DFT results

compound & space group & theory & elastic-constant Debye temperature T$_{D}$ [K] \\
\hline
Pt$_{2}$Rh & P$\bar{3}$m1, no. 164 & DFT-r2SCAN & 300.8 \\
TiCu2Pt & P4mm & DFT-PBEsol & 322.0 \\
Al$_{2}$Sr$_{2}$O$_{5}$ & C2/m, no. 12 & DFT-PBEsol & 548.4 \\
ZnRb$_{2}$Cl$_{4}$ & I4/mmm, no. 139 & DFT-PBEsol & 189.9 \\
AlIn$_{2}$As$_{2}$P & Cm, no. 8 & PET-OMat-S (machine-learned potential) & 290.1 \\
Ti3Ir2NiInAl2 & Amm2 & DFT-PBEsol & 408.6 \\
CuY$_{2}$La & P4/mmm, no. 123 & DFT-PBEsol & 224.7 \\
monoclinic Ti6MoWGe4 & C2/m & DFT-PBEsol & 408.3 \\